Task: estimate the r2SCAN+D3(BJ) result for N4V [P-1, triclinic] (remark: not the ground state).
Answer: formation energy from the elements 0.12 eV/atom

Task: estimate the PBEsol result for CaO8Sc4Sr [P-31m, trigonal].
Answer: electron band mass 0.46 m_e

Task: estimate the rev-vdW-DF2 result for W2VSnTe8 [P3m1].
Answer: magnetic moment per atom 0.06 μB per atom

Q: What does HISS give for Ba3EuTi4O10 [I4/mmm]?
A: The volume is 13.9 A^3/atom.

Q: What does PBEsol+SOC give for MoNb [Pm-3m, cubic]?
A: The density of electronic states g(E) within roughly 0.2 eV on either side of the Fermi level is 0.559 states/eV per atom.

Task: estimate the PET-OMat-S (machine-learned potential) result for Al3Ga2Lu3Ni [P-62m, hexagonal].
Answer: formation energy from the elements -0.66 eV/atom

Task: estimate the vdW-DF result for Sc3Al2N5 [I-4m2] (remark: doubtful: it includes the strain energy of another functional's geometry).
Answer: formation energy from the elements -1.76 eV/atom

Task: estimate the r²SCAN result for orthorhombic perovskite calcium zirconate.
Answer: longest center-to-vertex distance in the O coordination polyhedron 2.449 angstrom

Q: What does optB88-vdW give for Zn3SbI3 [Pm]?
A: The volume is 34.8 A^3/atom.

Q: What does AM05 give for Mo2N2NbSi [P4mm, tetragonal]?
A: The density of electronic states g(E) within roughly 0.2 eV on either side of the Fermi level is 0.739 states/eV per atom.

Task: estimate the PET-OMat-S (machine-learned potential) result for Pd3W [Pm-3n, cubic].
Answer: volume 15.4 A^3/atom

Task: estimate the LDA result for F6HfNb [Fm-3m, cubic] (remark: doubtful: it includes the strain energy of another functional's geometry).
Answer: formation energy from the elements -3.12 eV/atom